* otherwise H-passivated Si(001)-2×1 surface with rebonded SB steps, reaction SiH2Cl2(g) → SiH2Cl* + Cl* (dissociative adsorption) at two neighbouring rebonded atoms at a step's foot (bare Si and bare Si), A = 4.73 nm² per surface cell: r2SCAN+rVV10 Si-Si distance at the transition state (a bond that the reaction forms) 2.98 Å, Cl-Si distance at the transition state (a bond that the reaction forms) 2.38 Å, Si-Cl distance at the transition state (a bond that the reaction breaks) 2.18 Å, lower bound on the transition state's imaginary frequency 49 cm-1